First-principles data

V2BeC2 in P63/mmc
functional: DFT-r2SCAN
D$_{calc}$: 5.31 g/cm^3
energy relative to competing phases: 170 meV/atom
cohesive energy of the solid: 6.05 eV per atom
N(E$_F$): 0.51 per eV per atom

TlTaO3 in Fd-3m
functional: DFT-r2SCAN
D$_{calc}$: 9.49 g/cm^3
energy relative to competing phases: -58 meV/atom
cohesive energy of the solid: 6.16 eV per atom